Calculated properties

Formula	Case	Theory	Remark	log10 of the rate of passage through the TS in s⁻¹ per free site from the gas-phase reactant at 1 Torr and 25 °C	log10 of the rate of passage through the TS in s⁻¹ per free site from the gas-phase reactant at 1 Torr and 250 °C	log10 of the rate of passage through the TS in s⁻¹ per free site from the gas-phase reactant at 1 Torr and 600 °C	log₁₀ k at 25 °C (barrier crossing from the start of the path, k in s⁻¹)	log₁₀ k at 250 °C (barrier crossing from the start of the path, k in s⁻¹)	log₁₀ k at 600 °C (barrier crossing from the start of the path, k in s⁻¹)
OH/Si(111) at 1 ML coverage (one OH on every topmost Si)	etch step (*Si)3Si(OH) + HCl(g) → (*Si)3SiCl + H2O(g) (HCl replacing OH), 1.15 nm² cell	transition-state theory on HSE06-D3(BJ)//r2SCAN+rVV10 with a ωB97M-V cluster correction	r2SCAN+rVV10 missed its lab check on barriers; a higher saddle may lie on the way; a lower path may exist; the saddle covers only a later part of the step	-2.2	-0.5	0.5	2.2	6.8	9.2